HSE06 ΔSCF on r²SCAN+rVV10 geometries gives a surface Hf atom (bonded to 7 O; 1.8 Å below the adsorbate-free surface's top heavy atom) beside reacted tBuCOOH (split into C5H9O2 (on Hf) and H (on O)) on hydroxyl-covered monoclinic HfO2(-111) with OH densities of 2.3 nm⁻² (terminal) and 2.3 nm⁻² (bridging) (adsorbed at an areal density of 0.76/nm²) (remark: its lab check passed, but had no case like this; its calibration, in a metal, may not carry over; other products may be lower; less sure for a transition metal in a compound) a Hf 4f7/2 BE (vs. E_vac of the adsorbate-free surface, one-point calibration to experiment) of 21.49 eV.